DFT (PBEsol) predicts that a neutral Al-on-Zr antisite (site 2 of 5) in ScZr12Al3 (P4/mmm) (32-atom cell, from the pure elements) has an E_f of -0.4 eV.